crystal	symmetry	case	functional	remark	result
CoNiO₄	-	2D sheet, uniaxially strained by +1% along a shortest lattice vector	PBEsol	-	near-Fermi-level density of states (DOS, window half-width ≈ 0.2 eV) 0.433 states/eV per atom; spin polarization near the Fermi level -92.13 %; highest spin magnetic moment among all atomic sites 0.725 Bohr magnetons; strain energy per atom 0.977 meV/atom; uniaxial stress as force per unit width (positive for tension) 1.407 N/m
Mo₂W	P3̄m1, No. 164	-	r2SCAN	-	near-Fermi-level density of states (DOS, window half-width ≈ 0.2 eV) 0.502 states/eV per atom; mean Fermi speed 8.013 10⁵ m/s
HfSnS2Se2	-	sheet, +1.6% biaxial strain in its plane	vdW-DF-C09	-	near-Fermi-level density of states (DOS, window half-width ≈ 0.2 eV) 0.160 states/eV per atom; strain energy per atom 5.184 meV/atom; mean in-plane 2D stress (positive = tensile) 1.232 N/m
Co₃MoRh₃Ti	P4mm, No. 99	+1.6% biaxial (001) strain at constant perpendicular cell length	PBEsol	-	near-Fermi-level density of states (DOS, window half-width ≈ 0.2 eV) 0.861 states/eV per atom; strain energy per atom 11.87 meV/atom; average in-plane stress (tensile positive) 9.057 GPa
C₂InMgP₂	Pmm2, No. 25	-	rSCAN	doubtful	near-Fermi-level density of states (DOS, window half-width ≈ 0.2 eV) 0.270 states/eV per atom
gallium antimonide (GaSb)	-	2D sheet	PBEsol	doubtful	near-Fermi-level density of states (DOS, window half-width ≈ 0.2 eV) 0.229 states/eV per atom
silicon carbide (SiC)	Pmma, No. 51	-	WC	-	near-Fermi-level density of states (DOS, window half-width ≈ 0.2 eV) 0.190 states/eV per atom
N₂NbTi	P4/mmm, No. 123	-	PBE	-	near-Fermi-level density of states (DOS, window half-width ≈ 0.2 eV) 0.478 states/eV per atom; mean Fermi speed 7.667 10⁵ m/s
CSi₄Sn₃	Pm, No. 6	-	LDA	-	near-Fermi-level density of states (DOS, window half-width ≈ 0.2 eV) 0.212 states/eV per atom
mercurous iodide (HgI)	P6₃mc, No. 186	-	WC	doubtful	near-Fermi-level density of states (DOS, window half-width ≈ 0.2 eV) 0.436 states/eV per atom; mean Fermi speed 3.380 10⁵ m/s
GaSn2	Fm-3m	on the lattice of AgSn2	LDA	doubtful	near-Fermi-level density of states (DOS, window half-width ≈ 0.2 eV) 0.640 states/eV per atom; mean Fermi speed 10.11 10⁵ m/s
CrMo₃N₄	P6̄m2, No. 187	+1.6% biaxial (0001) strain at constant perpendicular cell length	PBE	-	near-Fermi-level density of states (DOS, window half-width ≈ 0.2 eV) 0.582 states/eV per atom; strain energy per atom 11.24 meV/atom; average in-plane stress (tensile positive) 11.48 GPa
Co4AgCu3	I4/mmm	+2.4% uniaxial strain along [001]	optB86b-vdW	-	near-Fermi-level density of states (DOS, window half-width ≈ 0.2 eV) 1.037 states/eV per atom; spin polarization near the Fermi level -71.07 %; highest spin magnetic moment among all atomic sites 1.715 Bohr magnetons
Ni₂PdSi₄Ti	Pm, No. 6	[001]–[010] shear strain: +5.4%	PBE	-	near-Fermi-level density of states (DOS, window half-width ≈ 0.2 eV) 0.562 states/eV per atom
CrMoNb	P3m1, No. 156	-	WC	-	near-Fermi-level density of states (DOS, window half-width ≈ 0.2 eV) 0.593 states/eV per atom; mean Fermi speed 6.384 10⁵ m/s
BiLaO₆Ti₂	P4/mmm, No. 123	under 12 GPa	LDA (VWN)	-	near-Fermi-level density of states (DOS, window half-width ≈ 0.2 eV) 0.548 states/eV per atom
STeV	P3̄m1, No. 164	-	PBE+D3(BJ)	-	near-Fermi-level density of states (DOS, window half-width ≈ 0.2 eV) 0.606 states/eV per atom; spin polarization near the Fermi level -15.11 %; highest spin magnetic moment among all atomic sites 0.563 Bohr magnetons
CaF2-type Ga₂Pt	-	-	r2SCAN	-	near-Fermi-level density of states (DOS, window half-width ≈ 0.2 eV) 0.351 states/eV per atom; mean Fermi speed 11.45 10⁵ m/s
FeNiP	P6̄2m, No. 189	-	LDA	-	near-Fermi-level density of states (DOS, window half-width ≈ 0.2 eV) 0.612 states/eV per atom; spin polarization near the Fermi level -66.29 %; highest spin magnetic moment among all atomic sites 1.282 Bohr magnetons
WMoP2Br2	P-6m2	-	rev-vdW-DF2	-	near-Fermi-level density of states (DOS, window half-width ≈ 0.2 eV) 0.990 states/eV per atom
Fe6PdNi	P4/mmm	-	PBEsol	-	near-Fermi-level density of states (DOS, window half-width ≈ 0.2 eV) 1.014 states/eV per atom; spin polarization near the Fermi level -61.41 %; highest spin magnetic moment among all atomic sites 2.680 Bohr magnetons
CaF2-type platinum dialuminide	-	+2% (001) biaxial strain	PBEsol	-	near-Fermi-level density of states (DOS, window half-width ≈ 0.2 eV) 0.399 states/eV per atom; mean Fermi speed 9.761 10⁵ m/s; strain energy per atom 6.950 meV/atom; average in-plane stress (tensile positive) 3.362 GPa
In₂LaNi	Cmmm, No. 65	[001]–[100] shear strain: +2.25%	PBEsol	-	near-Fermi-level density of states (DOS, window half-width ≈ 0.2 eV) 0.708 states/eV per atom; strain energy per atom 1.070 meV/atom; shear stress σ_s 0.660 GPa
NbTaC2	R-3m	on the lattice of HfTaC2	PBE	-	near-Fermi-level density of states (DOS, window half-width ≈ 0.2 eV) 0.380 states/eV per atom